{"compound": "YGe2SbTe5", "space_group": "#156", "system": "(0001) biaxial strain, ε = +0.75%", "method": "rev-vdW-DF2", "lattice strain perpendicular to the (0001) planes [%]": -0.593}
{"compound": "Nb4Ta3ZrN8", "space_group": "#156", "system": "(0001) biaxial strain, ε = +1.5%", "method": "PBE", "lattice strain perpendicular to the (0001) planes [%]": -0.743}
{"compound": "AlGa5As6", "space_group": "#146", "system": "(0001) biaxial strain, ε = +1.2%", "method": "PBE", "lattice strain perpendicular to the (0001) planes [%]": -0.450}
{"compound": "CoAg3", "space_group": "P-6m2", "system": "+1% biaxial strain in the (0001) plane", "method": "PBE", "lattice strain perpendicular to the (0001) planes [%]": -0.919}
{"compound": "Bi2LaLi3", "space_group": "#164", "system": "(0001) biaxial strain, ε = +2%", "method": "PBEsol", "lattice strain perpendicular to the (0001) planes [%]": -1.072}
{"compound": "ScN", "space_group": "#194", "system": "(0001) biaxial strain, ε = +1.5%", "method": "LDA", "lattice strain perpendicular to the (0001) planes [%]": -0.659}
{"compound": "wurtzite ZnS", "space_group": "P63mc", "system": "-2.4% biaxial strain in the (0001) plane", "method": "PBE", "lattice strain perpendicular to the (0001) planes [%]": 1.390}
{"compound": "TiHf2C3", "space_group": "#164", "system": "(0001) biaxial strain, ε = -1.5%", "method": "PBE", "lattice strain perpendicular to the (0001) planes [%]": 0.806}
{"compound": "AlTi", "space_group": "#187", "system": "(0001) biaxial strain, ε = +2%", "method": "PBE", "lattice strain perpendicular to the (0001) planes [%]": -1.274}
{"compound": "GeSb2S2Te2", "space_group": "#160", "system": "(0001) biaxial strain, ε = +3%", "method": "rVV10", "lattice strain perpendicular to the (0001) planes [%]": -3.254}
{"compound": "In3Al4P3As4", "space_group": "R3m", "system": "+0.8% biaxial strain in the (0001) plane", "method": "PBEsol", "lattice strain perpendicular to the (0001) planes [%]": -0.452}
{"compound": "2H-GaSb", "system": "(0001) biaxial strain, ε = -0.5%", "method": "PBEsol", "lattice strain perpendicular to the (0001) planes [%]": 0.163}
{"compound": "ordered In0.5Ga0.5Sb0.75P0.25", "space_group": "#160", "system": "(0001) biaxial strain, ε = +1%", "method": "PBE", "lattice strain perpendicular to the (0001) planes [%]": -0.493}
{"compound": "WNbS4", "space_group": "#187", "system": "(0001) biaxial strain, ε = +1%", "method": "PBE+D3(BJ)", "lattice strain perpendicular to the (0001) planes [%]": -0.206}
{"compound": "Na3H6TaO7", "space_group": "#146", "system": "(0001) biaxial strain, ε = +1.6%", "method": "PBE", "lattice strain perpendicular to the (0001) planes [%]": -0.697}
{"compound": "MoReS2Te2", "space_group": "#156", "system": "(0001) biaxial strain, ε = -2%", "method": "PBE+D3(BJ)", "lattice strain perpendicular to the (0001) planes [%]": 1.352}